Calculated properties

hexagonal CW (P6₃mc, no. 186) was studied in PBE, where its density of states within about 0.2 eV of the Fermi level equals 0.248 states/eV per atom and its mean Fermi velocity equals 3.577 10⁵ m/s.

rhombohedral AlNi (R-3m, no. 166) ((0001) in-plane biaxial strain of +4.5%, no out-of-plane cell relaxation) was studied in PBE, where its density of states within about 0.2 eV of the Fermi level equals 0.420 states/eV per atom, its mean Fermi velocity equals 6.265 10⁵ m/s, its energy relative to the unstrained cell equals 43.29 meV/atom and its mean in-plane stress, positive in tension equals 11.15 GPa.

Within r2SCAN, tetragonal BiLiNb₂O₆ (P4/mmm, no. 123) is found to have a density of states within about 0.2 eV of the Fermi level of 0.390 states/eV per atom.

Within PBEsol, a two-dimensional structure of Se₄SnTi (in-plane strain: +1.2%, biaxial) (remark: doubtful) is found to have a density of states within about 0.2 eV of the Fermi level of 0.234 states/eV per atom.

HfCrN2 (P-6m2) was studied in PBE (remark: doubtful), where its density of states within about 0.2 eV of the Fermi level equals 0.469 states/eV per atom.

Within r2SCAN, cubic Au₃In (Pm-3m, no. 221) is found to have a density of states within about 0.2 eV of the Fermi level of 0.298 states/eV per atom and a mean Fermi velocity of 12.48 10⁵ m/s.

A two-dimensional structure of CrNbSe₄ (in-plane strain: +2.4%, biaxial) was studied in PW91, where its density of states within about 0.2 eV of the Fermi level equals 0.246 states/eV per atom, its spin polarisation near the Fermi level equals 37.74 %, its largest spin moment on one atom equals 2.586 μB, its energy relative to the unstrained cell equals 6.610 meV/atom and its mean in-plane stress, positive in tension equals 1.197 N/m.

trigonal ReSSe (P-3m1, no. 164) was studied in PBE+D3(BJ), where its density of states within about 0.2 eV of the Fermi level equals 0.640 states/eV per atom, its shear modulus (Hill average) equals 30.52 GPa, its Young's modulus (Hill average) equals 77.28 GPa, its elastic constant C11 equals 125.6 GPa, its elastic constant C12 equals 4.45 GPa and its elastic constant C13 equals 40.92 GPa.

Within PBEsol+SOC, AuCu3-type In₃Y (Pm-3m, no. 221) is found to have a density of states within about 0.2 eV of the Fermi level of 0.455 states/eV per atom.

Within WC, trigonal Cd₃SSeTe (P3m1, no. 156) is found to have a density of states within about 0.2 eV of the Fermi level of 0.208 states/eV per atom.

Within PBEsol, tetragonal BaGe₂Pd₂ (I4/mmm, no. 139) (at 8 GPa) is found to have a density of states within about 0.2 eV of the Fermi level of 0.738 states/eV per atom.

Within PBEsol, hexagonal C₂PbV₄Zn (P-6m2, no. 187) is found to have a density of states within about 0.2 eV of the Fermi level of 0.765 states/eV per atom.

Within PBE+D3(BJ), tetragonal SSb₂ (P4/nmm, no. 129) is found to have a density of states within about 0.2 eV of the Fermi level of 0.515 states/eV per atom.

Within PBE, tetragonal In₅N₂Sb₃ (I-4m2, no. 119) ((001) in-plane biaxial strain of +1.6%, no out-of-plane cell relaxation) is found to have a density of states within about 0.2 eV of the Fermi level of 0.378 states/eV per atom, an energy relative to the unstrained cell of 4.451 meV/atom and a mean in-plane stress, positive in tension of 1.672 GPa.

Within LDA, rhombohedral Bi₅Ga₄In (R3m, no. 160) is found to have a density of states within about 0.2 eV of the Fermi level of 0.135 states/eV per atom.

Within r2SCAN, K2Pb2CS (P3m1) is found to have a density of states within about 0.2 eV of the Fermi level of 0.837 states/eV per atom.

tetragonal CaFe₂O₄Sr (I4/mmm, no. 139) was studied in PBE+U, where its density of states within about 0.2 eV of the Fermi level equals 0.051 states/eV per atom, its spin polarisation near the Fermi level equals 53.96 % and its largest spin moment on one atom equals 3.779 μB.

tetragonal Au₄BrN (I-4m2, no. 119) was studied in PBEsol, where its density of states within about 0.2 eV of the Fermi level equals 0.196 states/eV per atom.

orthorhombic AuPdSn₈ (C222, no. 21) was studied in LAK, where its density of states within about 0.2 eV of the Fermi level equals 0.387 states/eV per atom.

monoclinic Br₂InNbP₂ (P2/m, no. 10) was studied in PBE+D3(BJ) (remark: doubtful), where its density of states within about 0.2 eV of the Fermi level equals 0.494 states/eV per atom.

monoclinic Ge₂Si₂TaTi (C2, no. 5) was studied in PBE, where its density of states within about 0.2 eV of the Fermi level equals 0.283 states/eV per atom.

Within LDA, CrMnP2S6 (C2) (+1% biaxial strain in the (001) plane) (remark: doubtful: the average over energy may be far from the value at the Fermi level itself, and can even change the other way) is found to have a density of states within about 0.2 eV of the Fermi level of 0.227 states/eV per atom and a spin polarisation near the Fermi level of -87.44 %.

Within r2SCAN, Cu2PdSn (P21/m) (-1% biaxial strain in the (001) plane) is found to have a density of states within about 0.2 eV of the Fermi level of 0.344 states/eV per atom, an energy relative to the unstrained cell of 1.550 meV/atom and a mean in-plane stress, positive in tension of -1.663 GPa.

Within PBEsol, hexagonal CTa (P6₃/mmc, no. 194) (relaxed from the NiAs structure type) is found to have a density of states within about 0.2 eV of the Fermi level of 0.418 states/eV per atom, a mean Fermi velocity of 4.723 10⁵ m/s, a shear modulus (Hill average) of 184.7 GPa, a Young's modulus (Hill average) of 463.5 GPa and an energy relative to the rocksalt structure of 374.2 meV/atom. As measured, CTa (B1, Fm-3m) has a shear modulus of 220 GPa (300 K). As measured, CTa (Fm-3m) has a Young's modulus of 550 GPa.